compound & space group & experimental value & functional & remark & net magnetization [μB per atom] \\
\hline
Fe$_{2}$Co$_{2}$B & Pm & - & r2SCAN & the magnetic order is undecided & 1.60 \\
BaIn$_{2}$O$_{4}$ & P2$_{1}$/c & - & r²SCANh & - & 0.00 \\
InSe & R-3 & - & r²SCAN+rVV10 & - & 0.00 \\
PrNd$_{3}$ & I4/mmm & - & r2SCAN & 4f moments left out & 0.00 \\
CuFeRh2O5 & Cmc21 & - & r²SCAN+U & - & 0.00 \\
Y$_{4}$TiSb$_{5}$ & P-3m1 & - & r²SCAN+rVV10 & the magnetic order is undecided & 0.09 \\
Th2NiC & Cmcm & - & r2SCAN & - & 0.00 \\
Zn$_{3}$Fe$_{2}$SiS$_{8}$ & P2$_{1}$ & - & r2SCAN & - & 0.00 \\
PtTiF$_{7}$ & C2/c & - & HSE06+D3 & - & 0.00 \\
MnPtGa & F-43m & saturation moment per atom 1.06 μB (C1_b half-Heusler) & r2SCAN & - & 0.00 \\
In$_{2}$SbTe$_{2}$ & Pm & - & r²SCAN+rVV10 & - & 0.00 \\
MgAl$_{2}$TiO$_{6}$ & P2$_{1}$ & - & r2SCAN & - & 0.00 \\
LaZr$_{3}$N$_{5}$ & C2/m & - & r2SCAN & - & 0.00 \\
CsPbVSe$_{4}$ & P-1 & - & r²SCAN+rVV10 & - & 0.00 \\
LiSc$_{2}$S$_{3}$ & P-3m1 & - & r2SCAN & - & 0.00 \\
double perovskite Ca$_{2}$CrOsO$_{6}$ & - & - & r²SCAN+U & - & 0.00 \\
In$_{2}$B$_{3}$ & P-3m1 & - & r2SCAN & - & 0.00 \\
Ti3NbP5 & C2/c & - & r²SCAN+rVV10 & - & 0.00 \\
Y$_{2}$NbO$_{5}$ & C2/m & - & r2SCAN & - & 0.00 \\
Zn3InN3 & P2/m & - & r2SCAN & - & 0.00 \\
CaTi$_{2}$CN$_{2}$ & P-3m1 & - & r2SCAN & - & 0.00 \\
Cd$_{7}$Cr$_{22}$S$_{40}$ & C2 & - & r2SCAN & - & 0.96 \\
Ir$_{2}$VO$_{7}$ & P4/nmm & - & r²SCAN+rVV10 & - & 0.00 \\
RuIrSn6 & C2221 & - & r2SCAN & - & 0.00 \\